Computed values

At the r²SCAN level, Hf2Ti5In5 (space group C2/m) shows a ⟨q_Bader⟩(Hf) of 0.68 e, a ⟨q_Bader⟩(Ti) of 0.72 e and a ⟨q_Bader⟩(In) of -0.99 e.